amorphous InGaZnO4, O atom (neighbours Ga at 2.03 Å (which has 5 O), Ga at 2.07 Å (5 O), In at 2.08 Å (5 O), In at 2.20 Å (6 O); 2.53 Å from the defect) at an O vacancy holding two H (charge +1; as two H on metals; the missing O was bonded to 3 In and 1 Zn; nearest metals Zn at 1.7 Å, In at 2.3 Å, In at 2.3 Å, In at 2.5 Å and Zn at 3.0 Å) by LAK on r2SCAN geometries (remark: a learned potential made the glass; the structure isn't a minimum in HSE06; this form is never the stable one in HSE06) -> isotropic ¹⁷O hyperfine coupling -16.8 MHz, principal ¹⁷O hyperfine value (smallest in size) -6.4 MHz, principal ¹⁷O hyperfine value (middle in size) -6.5 MHz, principal ¹⁷O hyperfine value (largest in size) -37.4 MHz